When an O dangling bond (backed by one Si) with Cl in place of the O near the interface of SiO2 on Si0.75Ge0.25(001) strained to Si (depth in a-SiO2 = 5.4 Å, relative to interface 1) is calculated with r²SCAN (remark: one site in one model; shallow levels aren't counted), the stable charge across the gap of Si0.75Ge0.25 is 0.00 e.
We ran B3LYP-D4/C-PCM with no outer waters on aqueous [Cr(SO4)(OH)(H2O)4] (octahedral, quartet, ligand bound by 1 sulfuryl O; ligand, in any protonation state: sulfate) and found that its O-H bond length of the most positive H is 0.973 Å, its zero-point energy is 346.6 kJ/mol and its coordination number of Cr is 6.
When an O atom (bonded to 1 In, 1 Ga and 1 Zn; 3.91 Å from the defect) at an O vacancy holding one H (charge -1; as H on metal; the missing O was bonded to 2 Ga and 2 Zn; nearest metals Ga at 1.6 Å, Zn at 1.7 Å, Zn at 2.0 Å, Ga at 2.5 Å and Zn at 3.4 Å) in amorphous InGaZnO4 generated with a cooling rate of 3 K/ps is calculated with HSE06 on r²SCAN geometries (remark: such values missed their lab check; a learned potential made the glass; it may ionize in a larger cell; metals trap two of the electrons, and in HSE06 such forms are almost never as stable as charge +1), the quadrupole coupling C_Q of ¹⁷O is 5.11 MHz.
When an In atom (with a share of the trapped electrons; neighbours O at 2.06, 2.10, 2.15 and 2.35 Å; nearest metal In at 2.97 Å; 1.94 Å from the defect) at an O vacancy (charge 0; the missing O was bonded to 4 In; nearest metals In at 1.6 Å, In at 1.9 Å, In at 2.0 Å, In at 2.7 Å and In at 3.6 Å) in a-In–Ga–Zn–O with cation ratio In:Ga:Zn = 4:1:1 is calculated with HSE06 on r²SCAN geometries (remark: such values missed their lab check, which had only other elements; a learned potential made the glass), the quadrupole coupling C_Q of ¹¹⁵In is 138 MHz and the field-gradient asymmetry η is 0.44.
When Hf at the Si position adjacent to interstitial F in quartz (SiO2) in P3221 (μ_tot(q = +1) = 0 μB, μ_tot(q = 0) = 1 μB, q = 0 in a metastable atomic configuration) is calculated with HSE06 (remark: it has rearranged away from the named sites; the same atoms are lower as another defect; such energies were too low in their lab check), the vertical emission energy if radiative (electron capture at charge +1) is 0.24 eV and the vertical photoionization energy (hole release from charge +1) is 7.58 eV.
When a Cl atom (bonded to As of the surface) of reacted Cl2 (split into Cl (on As) and Cl (on Ga)) on pristine GaAs (110) facet (adsorbed at an areal density of 0.74/nm²) is calculated with PBEsol ΔSCF on r²SCAN+rVV10 geometries (remark: its lab check passed, but had no case like this; other products may be lower), the core-level Cl 2p3/2 binding energy (from the vacuum level of the adsorbate-free surface, calibrated to one measured line) is 203.61 eV.
We ran DD-PBE0 on HSE06 geometries on Nb at the Mg position in rock-salt MgO (charge +2, spin 1/2, about D4h symmetry, nucleus: O with 6 Mg at 2.05 to 2.12 Å, 4.7 Å from the atom with the most spin, mean of 8 alike) and found that its isotropic ¹⁷O hyperfine coupling a is -0.63 MHz, its axial ¹⁷O hyperfine coupling b (A∥ = a + 2b) is -0.23 MHz, its quadrupole coupling eQVzz/h of ¹⁷O is -0.08 MHz and its net spin on the atom (in its Voronoi cell) is 0.001 electrons.
We ran optB88-vdW//rev-vdW-DF2 on the bond-breaking step CH3CH2I* → CH3CHI* + H* on iodine-precovered iridium (111), 4.8 I nm⁻² (surface cell area 1.03 nm²) (remark: the same calculation in rev-vdW-DF2 missed its lab check on clean surfaces' barriers) and found that its activation barrier from the adsorbed reactant is 1.07 eV, its energy of the transition state relative to the gas-phase reactant is 0.38 eV and its energy of the transition state less that on the clean surface, both relative to the gas is 0.68 eV.
When the reaction NH3* → NH2* + H* on Mo(321) precovered with 3.6 N(CH3)2 per nm² (1.11 nm² cell) is calculated with harmonic transition-state theory on rev-vdW-DF2 (remark: this method missed its lab check on clean surfaces' barriers; any barrier to entering the layer is left out), the log10 of the reaction probability per collision from the gas (300 °C, if the layer doesn't block it) is -1.7.
We ran RPBE//r²SCAN+rVV10 on the reaction O-H* + O-Hf(NEtMe)3* → (O)2Hf(NEtMe)2* + HNEtMe (later ligand exchange; following O-H* + Hf(NEtMe)4 → O-Hf(NEtMe)3* + HNEtMe; the grafted Hf is bonded to one O and one OH of the surface) on amorphous Ta2O5 surface bearing 4.7 OH groups per nm² (1.27 nm² surface cell) (remark: not checked against measurements; may be largely strain; one patch of a glass that a learned potential made) and found that its reaction energy (to the separated products) is -1.50 eV, its reaction energy (to the adsorbed products, before desorption) is -1.12 eV and its desorption energy of the gaseous product is -0.38 eV.
When one impact of a neutral 5 eV Cl atom on clean (110) surface of tungsten (normally incident, aimed 0.87 Å from a top-layer W atom and 0.84 Å from one 2.1 Å deep, substrate temperature 0 K, depths relative to the highest substrate atom, negative above it) is calculated with r²SCAN molecular dynamics (remark: one trajectory, not a mean), the distance from the projectile to its nearest atom (at 57.5 fs) is 2.33 Å, the distance from the projectile to its nearest atom (at 68.4 fs) is 2.49 Å, the distance from the projectile to its nearest atom (at 193.3 fs) is 2.30 Å, the distance from the projectile to its nearest atom (at 318.4 fs) is 3.12 Å, the distance from the projectile to its nearest atom (at 466.5 fs) is 3.89 Å and the distance from the projectile to its nearest atom (at 699.8 fs) is 3.83 Å.
We ran r²SCAN ΔSCF on HSE06+D3(BJ) geometries on a Hf atom (bonded to 5 O at 2.07 to 2.17 Å and 1 Hf at 3.42 Å; 1.9 Å from the defect's centre; 5.0 Å into the amorphous HfO2 from the interface) at an O vacancy (charge 0; 3.2 Å into the amorphous HfO2 from the interface) in a stack of amorphous HfO2 on monolayer WS2 (remark: atoms' shifts narrowly missed their lab check; one small model of the interface; the frozen core made Hf's shifts 21% too large in test molecules) and found that its core-level Hf 4f binding-energy shift (relative to the same atom without the defect) is -0.46 eV.